Computed values

crystal; system; method; remark; O K-edge XAS onset shift vs. the same atom in the defect-free structure [eV]; O K-edge NEXAFS centroid shift referenced to the same atom without the defect [eV]
amorphous indium gallium zinc oxide with an atomic ratio of In:Ga:Zn = 3:2:1; "O atom (neighbours Ga at 1.87 Å (which has 4 O), Zn at 1.95 Å (4 O), In at 2.07 Å (4 O); 3.2 Å from the defect) at an O vacancy (charge +2; the missing O was bonded to 1 In and 2 Ga; nearest metals In at 1.9 Å, Ga at 2.2 Å, Ga at 2.7 Å, Ga at 3.4 Å and Ga at 3.5 Å)"; r2SCAN with a full core hole; "such values missed their lab check; a learned potential made the glass; includes a lasting rearrangement of the glass"; 0.84; -0.38
amorphous indium gallium zinc oxide with an atomic ratio of In:Ga:Zn = 2:1:3; "O atom (neighbours Zn at 1.94 Å (which has 4 O), Zn at 1.97 Å (4 O), In at 2.08 Å (5 O), Zn at 2.47 Å (5 O); 3.86 Å from the defect) at an O vacancy (charge +2; the missing O was bonded to 1 In and 3 Zn; nearest metals Zn at 1.9 Å, Zn at 2.1 Å, In at 2.5 Å, Zn at 2.6 Å and Zn at 3.1 Å)"; r2SCAN with a full core hole; "such values missed their lab check; a learned potential made the glass"; -0.37; -0.17
a-GaZnO (Ga:Zn = 1:5); "O atom (neighbours Zn at 1.91 Å (which has 4 O), Zn at 1.99 Å (4 O), Zn at 2.02 Å (5 O), Zn at 2.03 Å (4 O); 3.3 Å from the defect) at an O vacancy (charge 0; the missing O was bonded to 2 Ga and 1 Zn; nearest metals Ga at 1.3 Å, Ga at 1.5 Å, Zn at 2.6 Å, Zn at 3.1 Å and Zn at 3.1 Å)"; r2SCAN with half a core hole; "such values missed their lab check; a learned potential made the glass"; -0.13; 0.28
a-InZnO (In:Zn = 2:1); "O atom (neighbours Zn at 1.88 Å (which has 4 O), Zn at 2.01 Å (5 O), In at 2.12 Å (6 O); 2.95 Å from the defect) at an O vacancy (charge +2; the missing O was bonded to 2 In and 1 Zn; nearest metals In at 2.1 Å, Zn at 2.4 Å, In at 3.0 Å, Zn at 3.0 Å and In at 3.2 Å)"; r2SCAN with a full core hole; "such values missed their lab check; a learned potential made the glass; includes a lasting rearrangement of the glass"; -0.49; 0.09
low-density a-InGaZnO₄ model with ρ = 5.24 g·cm⁻³; "O atom (neighbours Ga at 1.81 Å (which has 4 O), In at 2.06 Å (5 O), In at 2.11 Å (6 O); 2.13 Å from the defect) at an O vacancy (charge +2; the missing O was bonded to 1 In, 1 Ga and 1 Zn; nearest metals Ga at 2.4 Å, In at 2.5 Å, Zn at 2.6 Å, Ga at 2.8 Å and Zn at 3.3 Å)"; r2SCAN with a full core hole; "such values missed their lab check; a learned potential made the glass"; 0.70; 0.00
a-InZnO (In:Zn = 1:3); "O atom (neighbours Zn at 2.06 Å (which has 3 O), In at 2.12 Å (5 O), In at 2.17 Å (5 O), In at 2.33 Å (6 O); 2.72 Å from the defect) at an O vacancy (charge 0; the missing O was bonded to 1 In and 3 Zn; nearest metals Zn at 1.6 Å, Zn at 1.8 Å, Zn at 1.8 Å, In at 2.6 Å and Zn at 3.1 Å)"; r2SCAN with a full core hole; "such values missed their lab check; a learned potential made the glass"; -0.39; 0.02
amorphous Ga2O3; "O atom (neighbours Ga at 1.84 Å (which has 4 O), Ga at 1.86 Å (4 O), Ga at 1.98 Å (3 O); 2.16 Å from the defect) at an O vacancy (charge 0; the missing O was bonded to 3 Ga; nearest metals Ga at 1.4 Å, Ga at 1.6 Å, Ga at 2.3 Å, Ga at 3.1 Å and Ga at 3.6 Å)"; r2SCAN with a full core hole; "such values missed their lab check; a learned potential made the glass"; -0.34; -0.24
amorphous Ga-Zn oxide (Ga:Zn = 2:1); "O atom (neighbours Ga at 1.90 Å (which has 4 O), Ga at 1.94 Å (4 O), Zn at 2.00 Å (4 O); 1.95 Å from the defect) at an O vacancy (charge +2; the missing O was bonded to 2 Ga and 1 Zn; nearest metals Zn at 1.8 Å, Ga at 2.1 Å, Ga at 2.6 Å, Zn at 3.0 Å and Ga at 3.3 Å)"; LAK with a full core hole on r2SCAN geometries; "such values missed their lab check; a learned potential made the glass"; 0.00; 0.24
amorphous indium gallium zinc oxide with an atomic ratio of In:Ga:Zn = 1:3:6; "O atom (neighbours Zn at 1.88 Å (which has 3 O), Ga at 1.94 Å (4 O), Zn at 2.04 Å (4 O), Zn at 2.22 Å (4 O); 2.75 Å from the defect) at an O vacancy (charge +2; the missing O was bonded to 4 Zn; nearest metals Zn at 2.1 Å, Zn at 2.6 Å, Zn at 2.8 Å, Zn at 2.9 Å and Ga at 3.5 Å)"; r2SCAN with a full core hole; "such values missed their lab check; a learned potential made the glass"; 0.02; -0.22
amorphous In-Ga oxide (In:Ga = 1:2); "O atom (neighbours Ga at 1.86 Å (which has 4 O), Ga at 1.90 Å (5 O), In at 2.07 Å (5 O); 3.8 Å from the defect) at an O vacancy (charge 0; the missing O was bonded to 1 In and 2 Ga; nearest metals Ga at 1.7 Å, In at 1.8 Å, Ga at 2.4 Å, Ga at 3.4 Å and Ga at 3.4 Å)"; r2SCAN with half a core hole; "such values missed their lab check; a learned potential made the glass; it may ionize in a larger cell"; 0.26; -0.15
a-GaZnO (Ga:Zn = 5:1); "O atom (of a hydroxyl; neighbours Ga at 1.91 Å (which has 4 O), Ga at 1.94 Å (5 O); H at 0.970 Å; 0.97 Å from the defect) at interstitial H (charge +1; as a hydroxyl; nearest metals Ga at 2.4 Å, Ga at 2.5 Å, Ga at 2.9 Å, Ga at 3.0 Å and Ga at 3.0 Å)"; r2SCAN with a full core hole; "such values missed their lab check; a learned potential made the glass"; 1.69; 1.09
amorphous In-Ga-Zn oxide (In:Ga:Zn = 2:3:1); "O atom (of a hydroxyl; neighbours Ga at 2.00 Å (which has 4 O), In at 2.28 Å (5 O), Zn at 2.37 Å (5 O); H at 0.974 Å; 0.97 Å from the defect) at interstitial H (charge +1; as a hydroxyl; nearest metals Ga at 2.4 Å, Zn at 2.8 Å, In at 2.8 Å, In at 3.4 Å and In at 3.5 Å)"; LAK with a full core hole on r2SCAN geometries; "such values missed their lab check; a learned potential made the glass"; 2.24; 0.66
amorphous In-Ga-Zn oxide (In:Ga:Zn = 1:4:1); "O atom (neighbours Ga at 1.89 Å (which has 4 O), Ga at 1.98 Å (4 O), Ga at 1.98 Å (4 O), In at 2.57 Å (5 O); 2.51 Å from the defect) at an O vacancy (charge +2; the missing O was bonded to 2 In and 1 Ga; nearest metals Ga at 2.2 Å, In at 2.5 Å, In at 2.6 Å, Ga at 3.1 Å and In at 3.4 Å)"; r2SCAN with half a core hole; "such values missed their lab check; a learned potential made the glass"; -0.67; -0.34
a-InGaO (In:Ga = 2:1); "O atom (of a hydroxyl; neighbours Ga at 1.91 Å (which has 5 O), Ga at 2.08 Å (5 O), In at 2.52 Å (6 O); H at 0.978 Å; 0.98 Å from the defect) at interstitial H (charge +1; as a hydroxyl; nearest metals Ga at 2.4 Å, In at 2.4 Å, Ga at 2.6 Å, Ga at 2.6 Å and In at 2.8 Å)"; r2SCAN with a full core hole; "such values missed their lab check; a learned potential made the glass; includes a lasting rearrangement of the glass"; 1.70; 0.98
a-InZnO (In:Zn = 5:1); "O atom (neighbours Zn at 2.00 Å (which has 5 O), Zn at 2.02 Å (4 O), Zn at 2.16 Å (5 O), In at 2.18 Å (5 O); 2.75 Å from the defect) at an O vacancy (charge 0; the missing O was bonded to 3 In; nearest metals In at 1.8 Å, In at 1.9 Å, In at 2.2 Å, Zn at 3.4 Å and Zn at 3.5 Å)"; LAK with a full core hole on r2SCAN geometries; "such values missed their lab check; a learned potential made the glass; it may ionize in a larger cell; includes a lasting rearrangement of the glass"; -0.63; 0.04
amorphous In-Ga-Zn oxide (In:Ga:Zn = 1:2:1); "O atom (of a hydroxyl; neighbours Ga at 1.99 Å (which has 5 O), Zn at 2.25 Å (4 O), In at 2.28 Å (6 O); H at 1.003 Å; 1.0 Å from the defect) at interstitial H (charge +1; as a hydroxyl; nearest metals Zn at 2.3 Å, In at 2.4 Å, Ga at 2.6 Å, In at 2.6 Å and Ga at 2.8 Å)"; r2SCAN with half a core hole; "such values missed their lab check; a learned potential made the glass"; 1.58; 1.15
amorphous In-Ga-Zn oxide (In:Ga:Zn = 2:1:2); "O atom (of a hydroxyl; neighbours Zn at 1.96 Å (which has 4 O), Zn at 2.01 Å (4 O), In at 2.28 Å (6 O); H at 0.981 Å; 0.98 Å from the defect) at interstitial H (charge +1; as a hydroxyl; nearest metals Zn at 2.5 Å, Zn at 2.5 Å, Ga at 2.5 Å, In at 2.7 Å and In at 3.2 Å)"; r2SCAN with a full core hole; "such values missed their lab check; a learned potential made the glass"; 2.55; 0.70
a-InZnO (In:Zn = 1:2); "O atom (neighbours Zn at 2.00 Å (which has 4 O), Zn at 2.01 Å (4 O), Zn at 2.06 Å (4 O), In at 2.06 Å (4 O); 2.26 Å from the defect) at an O vacancy (charge +2; the missing O was bonded to 2 In and 2 Zn; nearest metals Zn at 2.2 Å, In at 2.5 Å, In at 2.6 Å, Zn at 2.7 Å and Zn at 3.1 Å)"; r2SCAN with half a core hole; "such values missed their lab check; a learned potential made the glass"; -0.69; -0.44
amorphous indium gallium zinc oxide with an atomic ratio of In:Ga:Zn = 1:3:2; "O atom (neighbours Ga at 1.82 Å (which has 4 O), Ga at 1.88 Å (4 O), Zn at 1.96 Å (3 O); 2.97 Å from the defect) at an O vacancy (charge 0; the missing O was bonded to 1 In and 2 Zn; nearest metals Zn at 1.8 Å, In at 1.8 Å, Zn at 1.8 Å, In at 3.4 Å and In at 3.4 Å)"; r2SCAN with a full core hole; "such values missed their lab check; a learned potential made the glass"; -0.06; 0.05